formula; space group; case; theory; remark; result
HfFeAs; Pnma; -; r²SCAN; -; bulk modulus 146 GPa
SmRh3C; Pm-3m; -; r²SCAN; -; volume 14.6 Å³ per atom
RbBiCdTe3; Cmcm; -; r²SCAN; -; electronic permittivity by r2SCAN 10.18
Zn4TeSe3; P-43m; (110) surface; HSE06, as a correction to r²SCAN+rVV10; -; "ionisation energy by HSE06 6.03 eV; electron affinity by HSE06 3.86 eV"
Lu2Au2Sn (201) surface; P4/mbm; -; r²SCAN; -; work function 3.83 eV
Sc6Pd7Ga16 (110) surface; Fm-3m; -; r²SCAN; -; surface energy 1.09 J/m²
InNbO4; C2/m; -; r²SCAN; -; "density 5.26 g/cm³; energy above competing phases 45 meV/atom; cohesive energy 5.83 eV/atom"
BaPdIn2Si (112) surface; I4mm; -; r²SCAN; on the Si side of (112), O next to Ba, H to Ba and Si; "barrier to splitting adsorbed H2O in r2SCAN 0.75 eV; barrier to splitting gaseous H2O in r2SCAN 0.12 eV; transition-state energy for splitting H2O in r2SCAN 0.12 eV"
Ba2MgCu2; R-3m; (0001) surface; r²SCAN; -; adsorption energy of whole CO2 in r2SCAN -2.55 eV
SbTeSe4; P2/m; -; GGA-PBEsol; -; bulk modulus 33 GPa
Ca2Hf3O8; C2/m; start: r²SCAN; GW (G₀W₀@r²SCAN); -; calculated band gap 6.64 eV
Dy3Rh2Ga9; Immm; -; r²SCAN; 4f moments left out; net magnetic moment 0.00 μB per atom
BiSb3S6 (100) surface; P2_1/m; -; r²SCAN+rVV10; -; "semilocal ionisation energy 5.44 eV; semilocal electron affinity 4.17 eV"
BeGa2S4; I-4; -; HSE; -; calculated least direct gap 3.88 eV
Ag2CuFeO4; P2/m; -; r²SCAN+U; -; volume 12.1 Å³ per atom
potassium hexachlorocadmate; R-3c; -; r²SCAN+rVV10; -; formation energy -2.08 eV per atom